First-principles data

1. enargite-type Cu₃SbS₄: DFT (r2SCAN) G-modulus 31 GPa, tensile modulus 83 GPa
2. CsAu₃Si₂ in Pmmn, #59: DFT (r2SCAN) G-modulus 25 GPa, tensile modulus 66 GPa
3. RbBiO2 in C2/c: DFT (r2SCAN) G-modulus 16 GPa, tensile modulus 39 GPa
4. MgFeIr in P4/nmm, #129: DFT (r2SCAN) G-modulus 65 GPa, tensile modulus 159 GPa
5. Li₅Cu₄P₆ in Immm, #71: DFT (r2SCAN) G-modulus 44 GPa, tensile modulus 110 GPa
6. BiSb₃Te₃ in R3̄m, #166: r2SCAN+D4 G-modulus 19 GPa, tensile modulus 48 GPa
7. CuBS2 in I-42d: DFT (r2SCAN) G-modulus 69 GPa, tensile modulus 175 GPa
8. ThRu in Cmcm, #63: DFT (r2SCAN) G-modulus 32 GPa, tensile modulus 89 GPa
9. Ti₂Rh₆B in Fm3̄m, #225: DFT (r2SCAN) G-modulus 121 GPa, tensile modulus 313 GPa
10. Laves phase Ti₂Ni₃Si: DFT-PBEsol G-modulus 110 GPa, tensile modulus 280 GPa
11. Zr₂Si (dizirconium silicide) in I4/mcm, #140: DFT (r2SCAN) G-modulus 96 GPa, tensile modulus 232 GPa
12. CuRuO4 in Pnc2: DFT (r2SCAN) G-modulus 83 GPa, tensile modulus 216 GPa